First-principles data

compound & space group & method & result \\
\hline
intermetallic VCoPd$_{6}$ & P4/mmm, #123 & r2SCAN & per-atom electron population of the occupied V(3d) states 3.7; vanadium 3d band centre (filled states only, Fermi level at zero) -2.10 eV; per-atom electron population of the occupied Co(3d) states 7.5; cobalt 3d band centre (filled states only, Fermi level at zero) -2.55 eV; per-atom electron population of the occupied Pd(4d) states 9.3; palladium 4d band centre (filled states only, Fermi level at zero) -2.96 eV \\
Ag$_{4}$SF$_{4}$ & C2/m, #12 & r2SCAN & shortest Ag–F distance 2.19 angstrom; shortest Ag–S distance 2.44 angstrom \\
intermetallic Sr$_{3}$Ag$_{5}$In$_{6}$ & Pmmn, #59 & r2SCAN & plasma energy ħω_p 3.71 eV; v$_{F}$,rms 5.69 ×10⁵ m/s; bulk resistivity × electron mean free path 21.8 ×10⁻¹⁶ Ω m²; plasma frequency along the direction where it is lowest 2.58 eV; largest intraband plasma frequency 4.52 eV; ρλ along the most favorable axis 14.9 ×10⁻¹⁶ Ω m² \\
intermetallic TiRh$_{2}$ & Pnma, #62 & r2SCAN & CIE 1976 lightness 80; a* coordinate in CIELAB color space 1; b* -2; CIELAB chroma C* 3 \\